clean Cu(111) surface, surface Cu atom (bonded to 9 Cu, and to C and W of the adsorbate; 0.2 Å above the adsorbate-free surface's top heavy atom; one of 2 alike) beside the adsorbed product of the step W(CO)5* → W(CO)4* + CO* (earlier: W(CO)6 dissociates at its bond to CO), coverage = 1.14/nm2 / r2SCAN+rVV10 (remark: the product may have lower forms) / shortest Cu–Cu bond length: 2.48 angstrom / longest Cu–Cu bond length: 2.64 angstrom / Cu–C bond length to the adsorbate: 2.40 angstrom / Cu–W bond length to the adsorbate: 2.92 angstrom